Formula, System, Theory, Height of H above the clean surface's top atoms [Å], Displacement of H from the lattice site [Å], Distance from H to the nearest Al [Å], Bader charge of H [e], Largest displacement of a host atom [Å]
H_Al defect 2.4 Å below the Al(111) surface, "H at the vacancy edge, cost of creating the vacancy included", rev-vdW-DF2, -1.66, 1.72, 1.83, -0.92, 0.21